Simulation summary

## Ce3Sn in Pm-3m
r²SCAN results
density of states within about 0.2 eV of the Fermi level: 1.873 states/eV per atom
mean Fermi velocity: 2.152 10⁵ m/s
spin polarisation near the Fermi level: 26.74 %
largest spin moment on one atom: 0.907 μB